Computed values

Crystal & Symmetry & Method & Mean density of states in a window of roughly ±0.2 eV centred on E$_F$ [states/eV per atom] & Average electron speed at the Fermi level [10⁵ m/s] \\
\hline
Ta3Ru & Immm & HSEsol+SOC & 0.363 & 6.164 \\